DFT results

| Crystal | Method | Remark | Static dielectric constant |
|---|---|---|---|
| In2O3-Al2O3-SnO2 glass (30.5 mol% SnO2 and 18.6 mol% Al2O3, balance In2O3) | r2SCAN | a learned potential made the glass | 15.107 |
| Te51As25Ge24 glass | r2SCAN | a learned potential made the glass | 22.867 |
| Ta2O5-TiO2-La2O3 glass (34.8 mol% Ta2O5 and 13.3 mol% La2O3, balance TiO2) | r2SCAN | a learned potential made the glass | 22.151 |
| Ta0.9Nb0.1O2.5 glass | r2SCAN | a learned potential made the glass | 18.566 |
| amorphous Al66Si34 oxide | r2SCAN | a learned potential made the glass | 7.084 |
| In2O3-Al2O3 glass (33 mol% Al2O3, balance In2O3) | r2SCAN | a learned potential made the glass | 13.757 |
| amorphous Ge39Si24Te37 | r2SCAN | a learned potential made the glass | 20.178 |
| Se55Ga25As13Sb7 glass | r2SCAN | a learned potential made the glass | 15.784 |
| Ga2O3-doped ZnO glass (13.6 mol% Ga2O3) | r2SCAN | a learned potential made the glass | 12.487 |
| amorphous Ge24Te48S28 | r2SCAN | a learned potential made the glass | 14.424 |
| Si0.94Mg0.06O0.38N1.04 glass | r2SCAN | a learned potential made the glass | 7.449 |
| Sc2O3/Ta2O5-doped HfO2 glass (6 mol% Sc2O3 and 3.3 mol% Ta2O5) | r2SCAN | a learned potential made the glass | 20.933 |
| Te50Ge34Se16 glass | r2SCAN | a learned potential made the glass | 19.720 |
| B2O3-GeO2-ZrO2-SiO2 glass (27.4 mol% ZrO2, 26.2 mol% SiO2 and 19 mol% B2O3, balance GeO2) | r2SCAN | a learned potential made the glass | 7.177 |
| Al2O3-SiO2-ZrO2 glass (29.9 mol% SiO2 and 20.9 mol% ZrO2, balance Al2O3) | r2SCAN | a learned potential made the glass | 9.274 |
| GeO2/Al2O3-doped SiO2 glass (17.2 mol% GeO2 and 7.5 mol% Al2O3) | r2SCAN | a learned potential made the glass | 4.370 |
| TiO2-Nb2O5-GeO2 glass (31.7 mol% GeO2 and 22 mol% Nb2O5, balance TiO2) | r2SCAN | a learned potential made the glass | 18.102 |
| Ge46Se27Te27 glass | r2SCAN | a learned potential made the glass | 23.576 |
| Ta2O5-ZrO2-La2O3 glass (41.3 mol% ZrO2 and 8.7 mol% La2O3, balance Ta2O5) | r2SCAN | a learned potential made the glass | 23.210 |
| Si0.59Sr0.34B0.07O1.31N0.21 glass | r2SCAN | a learned potential made the glass | 8.434 |
| Al0.57Ca0.43O1.05N0.16 glass | r2SCAN | a learned potential made the glass | 10.673 |
| Al2O3-doped Ta2O5 glass (24 mol% Al2O3) | r2SCAN | a learned potential made the glass | 15.534 |
| amorphous La66Hf22Ba12 oxide | r2SCAN | a learned potential made the glass | 22.804 |
| SiO2-Nb2O5-ZrO2 glass (13.4 mol% ZrO2 and 11.7 mol% Nb2O5, balance SiO2) | r2SCAN | a learned potential made the glass | 6.494 |